DFT results

formula; system; method; remark; E⊥ in the film (normal to the film plane, negative if opposing P) [MV/cm]
a shorted capacitor of polar (Pca21) Hf0.5Zr0.5O2 (001) between Mo(110) electrodes; 8 cation planes thick, ordered alloy, bcc Mo strained to fit the film, abrupt single-domain model, polarization counted from cubic fluorite, with W in place of all the outermost cations and 1 O added for each outermost cation at its top interface, polarized toward the top interface; RPBE on r2SCAN+rVV10 geometries; not checked against measurements; -1.5
slab of Pca2_1 HfO2(001) in contact on both sides with the Si face of short-circuited MoSi2(001) electrodes; 8 cation planes thick, tetragonal MoSi2 strained to fit the film, abrupt single-domain model, polarization counted from cubic fluorite; r2SCAN+rVV10; not checked against measurements; 3.9
polar Pca2_1 Hf0.5Zr0.5O2(001) slab between the (110) faces of two rhodium electrodes shorted together; tFE = 8 cation layers, ordered alloy, Rh (FCC) strained to match the FE, single domain, abrupt metal/FE interfaces, P = 0 for cubic fluorite; r2SCAN+rVV10; not checked against measurements; 0.6
polar Pca2_1 Hf0.5Zr0.5O2(001) slab between the (110) faces of two tungsten electrodes shorted together; 8 cation planes thick, ordered alloy, bcc W strained to fit the film, abrupt single-domain model, polarization counted from cubic fluorite, with 1 O removed for each outermost cation at its top interface, polarized toward the top interface; RPBE on r2SCAN+rVV10 geometries; not checked against measurements; -4.6
polar Pca2_1 Hf0.5Zr0.5O2(111) slab between the (0001) faces of two ruthenium electrodes shorted together; 6 cation planes thick, ordered alloy, hcp Ru strained to fit the film, abrupt single-domain model, polarization counted from cubic fluorite, with 1 O added for each outermost cation at its top interface, polarized toward the top interface; TASK on r2SCAN+rVV10 geometries; not checked against measurements; 6.0
wurtzite Al0.67Sc0.33N(0001) thin-film capacitor with its top and bottom Al(111) electrodes shorted together; 8 cation planes thick, ordered alloy with zigzag chains of the rarer cation, fcc Al strained to fit the film, abrupt single-domain model, with 1/3 N removed for each outermost cation at its top interface, polarized toward the top interface; LDA on r2SCAN+rVV10 geometries; "not checked against measurements; an electrode reconstructed; a band edge may be pinned at the Fermi level"; -1.9
P4mm PbTiO3(001) slab between two SrO-terminated SrRuO3(001) electrodes held at the same potential; 17 cation planes thick, ending in TiO2, cubic perovskite SrRuO3 strained to fit the film, abrupt single-domain model, with Hf in place of all the outermost cations at its top interface, polarized away from the top interface; LDA on r2SCAN+rVV10 geometries; "not checked against measurements; sensitive to spin; carriers spilled into the film in r2SCAN+rVV10, so barriers and fields reflect a pinned band edge, not the interface"; -3.3
shorted MIM capacitor with a wurtzite AlN(0001) layer and LaNiO3(001) electrodes (NiO2 termination); 8 cation planes thick, cubic perovskite LaNiO3 strained to fit the film, single domain; RPBE on r2SCAN+rVV10 geometries; "not checked against measurements; an electrode reconstructed; an interface reacted; sensitive to spin"; 0.9
a shorted capacitor of tetragonal (P4mm) BaTiO3 (001) between Pt(001) electrodes; 13 cation planes thick, ending in BaO, fcc Pt strained to fit the film, abrupt single-domain model; LDA on r2SCAN+rVV10 geometries; not checked against measurements; 1.4
ferroelectric Pca2_1 HfO2(001) film sandwiched between Mo-terminated MoN(0001) electrodes under short-circuit conditions; sharp-interface monodomain model, 8 cation planes, MoN (NiAs prototype) strained to the film's in-plane cell, cubic fluorite reference for P; TASK on r2SCAN+rVV10 geometries; "not checked against measurements; the electrode is strained by up to 5.7%"; 2.8
a shorted capacitor of polar (Pca21) HfO2 (001) between N-ended ZrN(111) electrodes; 8 cation planes thick, rock-salt ZrN strained to fit the film, abrupt single-domain model, polarization counted from cubic fluorite; TASK on r2SCAN+rVV10 geometries; "not checked against measurements; the electrode is strained by up to 6.9%; an electrode reconstructed"; 7.6
wurtzite Al0.67Sc0.33N(0001) film sandwiched between N-terminated VN(111) electrodes under short-circuit conditions; tFE = 8 cation layers, ordered alloy (minority-cation zigzag chains), B1-VN strained to match the FE, single domain, abrupt electrode/FE interfaces; RPBE on r2SCAN+rVV10 geometries; "not checked against measurements; an electrode reconstructed; sensitive to spin"; -0.3
P4mm BaTiO3(001) slab between two RuO2-terminated SrRuO3(001) electrodes held at the same potential; abrupt interfaces, cubic-phase perovskite SrRuO3 strained to match a single-domain, BaO-terminated film of 17 cation planes; r2SCAN+rVV10; "not checked against measurements; sensitive to spin"; -2.4
slab of Pca2_1 ZrO2(111) in contact on both sides with the Si face of short-circuited CoSi2(111) electrodes; ferroelectric: 6 cation layers, single domain, electrodes: fluorite-type CoSi2 strained to the ferroelectric, interfaces: abrupt, polarization reference: cubic fluorite; RPBE on r2SCAN+rVV10 geometries; not checked against measurements; 0.6
a shorted capacitor of polar (Pca21) HfO2 (001) between Nb(110) electrodes; 8 cation planes thick, bcc Nb strained to fit the film, abrupt single-domain model, polarization counted from cubic fluorite; PBEsol on r2SCAN+rVV10 geometries; not checked against measurements; 1.2
wurtzite GaN(0001) thin-film capacitor with its top and bottom Ir(111) electrodes shorted together; idealized single-domain stack with sharp interfaces, film of 8 cation planes, its in-plane lattice imposed on cubic close-packed Ir; LDA on r2SCAN+rVV10 geometries; not checked against measurements; 2.8